Computed values

| Crystal | Symmetry | System | Functional | DOS near E_F (about ±0.4 eV) [states/eV per atom] |
|---|---|---|---|---|
| Sr2MgPd3Ge4 | C222 | La substituting for Sr, 1 in 6 | HISS | 0.369 |